DFT results

B2GP-PLYP-D3(BJ)//ωB97X-D3(BJ) predicts that gaseous PH2(OSiMe3) (name: (trimethylsiloxy)phosphine) (remark: not checked against measurements; the ion is at best metastable) has an EA_adiab of -0.54 eV and a vertical electron detachment energy of the anion of 1.95 eV.

B2GP-PLYP-D3(BJ)//ωB97X-D3(BJ) gives gaseous ZnMe2(SMe2) (name: (dimethyl sulfide)dimethylzinc) (remark: not checked against measurements; the ion is at best metastable; a dipole-bound anion wouldn't show in this basis) an EA_ad (anion is a loosely bound fragment complex) of 0.02 eV.

ωB97M-V//ωB97X-D3(BJ) gives gaseous CH3CH2CH (remark: not checked against measurements; a ground state's spin is unsure) an EA_adiab of 0.54 eV.

ωB97M-V//ωB97X-D3(BJ) predicts that gaseous HCOOMe (name: methyl formate) (remark: not checked against measurements; the ion is at best metastable) has an EA_ad (anion is a loosely bound fragment complex) of -0.21 eV and a VDE of the anionic complex of weakly interacting fragments of 3.98 eV.